Task: estimate the r²SCAN result for Yb<sub>2</sub>LiCl<sub>6</sub> [P-31m].
Answer: net spin moment 0.1 μ_B/atom

Q: What does r2SCAN+rVV10 give for LiNbN2 [I41md]?
A: The net spin moment is 0.0 μ_B/atom.

Task: estimate the r2SCAN+U result for MnCoNiO<sub>4</sub> [Imma].
Answer: net spin moment 0.1 μ_B/atom

Q: What does r2SCAN+rVV10 give for Rb4BiAs3 [C2221]?
A: The net spin moment is 0.0 μ_B/atom.

Task: estimate the PBE result for ZnMg<sub>2</sub>F<sub>6</sub> [P4<sub>2</sub>/mnm].
Answer: net spin moment 0.0 μ_B/atom

Q: What does r²SCAN give for W<sub>3</sub>RbSe<sub>3</sub> [P6<sub>3</sub>/m]?
A: The net spin moment is 0.0 μ_B/atom.

Task: estimate the r2SCAN+rVV10 result for PbO<sub>4</sub>H<sub>4</sub> [I4<sub>1</sub>].
Answer: net spin moment 0.0 μ_B/atom

Task: estimate the r2SCAN+rVV10 result for GaPtCa [Pnma].
Answer: net spin moment 0.0 μ_B/atom

Task: estimate the PBE result for Al<sub>2</sub>BeCo<sub>2</sub> [I4/mmm].
Answer: net spin moment 0.0 μ_B/atom

Q: What does r²SCAN give for Ga<sub>3</sub>Ni [Cmcm]?
A: The net spin moment is 0.0 μ_B/atom.

Task: estimate the r2SCAN+rVV10 result for ordered Nb<sub>4</sub>Se<sub>0.5</sub>S<sub>0.5</sub> [P4/nmm].
Answer: net spin moment 0.0 μ_B/atom

Task: estimate the r2SCAN+U result for PbV<sub>3</sub>O<sub>10</sub>P [P1] (remark: the magnetic order is undecided).
Answer: net spin moment 0.1 μ_B/atom

Q: What does r²SCAN give for SrMg<sub>2</sub>P<sub>2</sub>O<sub>8</sub> [P-3]?
A: The net spin moment is 0.0 μ_B/atom.

Task: estimate the r2SCAN+U result for NiCs<sub>4</sub>O<sub>2</sub>Cl<sub>3</sub> [P2<sub>1</sub>/m] (remark: the magnetic order is undecided).
Answer: net spin moment 0.1 μ_B/atom

Q: What does r2SCAN+rVV10 give for IF<sub>3</sub> [Pnma]?
A: The net spin moment is 0.0 μ_B/atom.

Q: What does PBE give for FeLiAs [Pnma]?
A: The net spin moment is 0.0 μ_B/atom.